DFT results

CaCd2S3 [Cmmm, no. 65] | AM05 | cell volume per atom: 23.8 Å³/atom